Crystal  Case  Theory  Remark  Initial-state ΔBE(In 1s) vs. the In mean in the defect-free film [eV]  Initial-state contribution to the In 1s binding energy shift, referenced to the same atom with no defect present [eV]
a-InGaZnO$_4$ obtained at a quenching rate of 270 K ps⁻¹  In atom (with a share of the trapped electrons; neighbours O at 2.05, 2.13 and 2.18 Å; nearest metal In at 2.80 Å; 4.16 Å from the defect) at an O vacancy holding one H (charge -1; as H on metal; the missing O was bonded to 2 In and 2 Ga; nearest metals Ga at 1.8 Å, Ga at 2.3 Å, In at 2.5 Å, Zn at 3.4 Å and In at 3.5 Å)  r2SCAN  not checked against measurements; a learned potential made the glass; the structure isn't a minimum in HSE06; it may ionize in a larger cell; metals trap two of the electrons, and in HSE06 such forms are almost never as stable as charge +1; includes a lasting rearrangement of the glass; without the cell's charged background, about 0.2 eV higher per unit of positive charge; with the core hole its sign may differ  0.09  0.55